Computed values

chlorine substituting for oxygen in amorphous indium zinc oxide with In:Zn = 1:5, O site, originally CN = 4 with r(Zn–O) = 2.00, 2.11 Å and r(In–O) = 2.15, 2.21 Å by DFT (r2SCAN) (remark: a learned potential made the glass; not checked against measurements; one site in one model) => energy of reaction of ½Cl$_2$ with the oxygen vacancy of charge 0 to give a filled site of charge +1 (Fermi level at the bottom of the conduction band, negative if energetically favourable) -2.62 eV, energy of reaction of ½Cl$_2$ with the oxygen vacancy of charge +2 to give a filled site of charge +1 (Fermi level at the bottom of the conduction band, negative if energetically favourable) -1.75 eV
a-InGaZnO (In:Ga:Zn = 3:2:1) with one O atom replaced by Cl, O site originally coordinated by Ga (1.97 Å) and three In (2.12, 2.19 and 2.22 Å) by hybrid DFT (HSE06) (remark: a learned potential made the glass; not checked against measurements; one site in one model) => energy of reaction of ½Cl$_2$ with the oxygen vacancy of charge 0 to give a filled site of charge +1 (Fermi level at the bottom of the conduction band, negative if energetically favourable) -1.60 eV, energy of reaction of ½Cl$_2$ with the oxygen vacancy of charge +2 to give a filled site of charge +1 (Fermi level at the bottom of the conduction band, negative if energetically favourable) -1.45 eV
fluorine substituting for oxygen in amorphous gallium zinc oxide with Ga:Zn = 1:2, O site with Ga–O = 1.82 Å and Zn–O = 1.92, 1.99 Å before defect formation by DD-PBE0 (remark: a learned potential made the glass; not checked against measurements; one site in one model) => energy of reaction of ½F$_2$ with the oxygen vacancy of charge 0 to give a filled site of charge +1 (Fermi level at the bottom of the conduction band, negative if energetically favourable) -4.00 eV, energy of reaction of ½F$_2$ with the oxygen vacancy of charge +2 to give a filled site of charge +1 (Fermi level at the bottom of the conduction band, negative if energetically favourable) -6.30 eV
N_O defect in amorphous InGaZnO$_4$, O site originally coordinated by Zn (1.91 Å) and three In (2.09, 2.18 and 2.27 Å) by DD-PBE0 (remark: a learned potential made the glass; not checked against measurements, and a related check on crystals missed; one site in one model) => energy of reaction of ½N$_2$ with the oxygen vacancy of charge 0 to give a filled site of charge -1 (Fermi level at the bottom of the conduction band, negative if energetically favourable) -0.25 eV, energy of reaction of ½N$_2$ with the oxygen vacancy of charge +2 to give a filled site of charge -1 (Fermi level at the bottom of the conduction band, negative if energetically favourable) -2.37 eV
a-InGaZnO (In:Ga:Zn = 3:1:1) with one O atom replaced by F, O site, d(In–O) = 2.09, 2.12, 2.15 Å in the defect-free cell by HSE06 (relaxed in HSE06) (remark: a learned potential made the glass; not checked against measurements; one site in one model) => energy of reaction of ½F$_2$ with the oxygen vacancy of charge +2 to give a filled site of charge +1 (Fermi level at the bottom of the conduction band, negative if energetically favourable) -4.29 eV
chlorine substituting for oxygen in amorphous indium gallium oxide with In:Ga = 1:2, in place of an O atom that was bonded to four Ga atoms at 1.88, 1.94, 2.03 and 2.07 Å by HISS (remark: a learned potential made the glass; not checked against measurements; one site in one model; includes a lasting rearrangement of the glass) => energy of reaction of ½Cl$_2$ with the oxygen vacancy of charge 0 to give a filled site of charge +1 (Fermi level at the bottom of the conduction band, negative if energetically favourable) -0.03 eV, energy of reaction of ½Cl$_2$ with the oxygen vacancy of charge +2 to give a filled site of charge +1 (Fermi level at the bottom of the conduction band, negative if energetically favourable) -0.85 eV
a-InGaZnO (In:Ga:Zn = 1:3:2) with one O atom replaced by F, at an O site with original bond lengths of 1.86, 1.87 and 2.19 Å (Ga–O) and 2.30 Å (In–O) by DFT (r2SCAN) (remark: a learned potential made the glass; not checked against measurements; one site in one model) => energy of reaction of ½F$_2$ with the oxygen vacancy of charge 0 to give a filled site of charge +1 (Fermi level at the bottom of the conduction band, negative if energetically favourable) -4.31 eV, energy of reaction of ½F$_2$ with the oxygen vacancy of charge +2 to give a filled site of charge +1 (Fermi level at the bottom of the conduction band, negative if energetically favourable) -4.34 eV
nitrogen substituting for oxygen in amorphous gallium zinc oxide with Ga:Zn = 1:1, O site originally coordinated by Ga (1.91 Å) and three Zn (1.98, 2.00 and 2.02 Å) by HSE06 (relaxed in HSE06) (remark: a learned potential made the glass; not checked against measurements, and a related check on crystals missed; one site in one model) => energy of reaction of ½N$_2$ with the oxygen vacancy of charge 0 to give a filled site of charge -1 (Fermi level at the bottom of the conduction band, negative if energetically favourable) -0.32 eV, energy of reaction of ½N$_2$ with the oxygen vacancy of charge +2 to give a filled site of charge -1 (Fermi level at the bottom of the conduction band, negative if energetically favourable) 0.32 eV
a-InGaZnO (In:Ga:Zn = 1:1:2) with one O atom replaced by N, O site originally coordinated by Zn (1.97 Å) and three In (2.12, 2.17 and 2.30 Å) by HISS (remark: a learned potential made the glass; not checked against measurements, and a related check on crystals missed; one site in one model) => energy of reaction of ½N$_2$ with the oxygen vacancy of charge 0 to give a filled site of charge -1 (Fermi level at the bottom of the conduction band, negative if energetically favourable) -0.47 eV, energy of reaction of ½N$_2$ with the oxygen vacancy of charge +2 to give a filled site of charge -1 (Fermi level at the bottom of the conduction band, negative if energetically favourable) -0.89 eV
chlorine substituting for oxygen in amorphous indium gallium oxide with In:Ga = 3:1, O site, d(In–O) = 2.06, 2.07, 2.10 Å in the defect-free cell by hybrid DFT (HSE06) (remark: a learned potential made the glass; not checked against measurements; one site in one model) => energy of reaction of ½Cl$_2$ with the oxygen vacancy of charge 0 to give a filled site of charge +1 (Fermi level at the bottom of the conduction band, negative if energetically favourable) -1.84 eV, energy of reaction of ½Cl$_2$ with the oxygen vacancy of charge +2 to give a filled site of charge +1 (Fermi level at the bottom of the conduction band, negative if energetically favourable) -1.19 eV
fluorine substituting for oxygen in amorphous gallium zinc oxide with Ga:Zn = 5:1, O site, d(Ga–O) = 1.79, 1.88, 1.91 Å in the defect-free cell by HISS (remark: a learned potential made the glass; not checked against measurements; one site in one model) => energy of reaction of ½F$_2$ with the oxygen vacancy of charge 0 to give a filled site of charge +1 (Fermi level at the bottom of the conduction band, negative if energetically favourable) -2.08 eV
N on O's site in amorphous In-Ga-Zn oxide (In:Ga:Zn = 10:1:1), at an O site originally bonded to Ga at 1.87 Å, In at 2.19 Å, In at 2.31 Å by HISS (remark: a learned potential made the glass; not checked against measurements, and a related check on crystals missed; one site in one model) => energy of reaction of ½N$_2$ with the oxygen vacancy of charge 0 to give a filled site of charge -1 (Fermi level at the bottom of the conduction band, negative if energetically favourable) -0.14 eV, energy of reaction of ½N$_2$ with the oxygen vacancy of charge +2 to give a filled site of charge -1 (Fermi level at the bottom of the conduction band, negative if energetically favourable) 0.27 eV